First-principles data

Formula & System & Method & N-As bond distance at the defect site [Å] \\
\hline
argutite (germanium oxide) & arsenic incorporated on the germanium sublattice paired with nitrogen incorporated on the oxygen sublattice, charge state 0, Cs symmetry & HSE06 at r2SCAN's lattice & 1.783 \\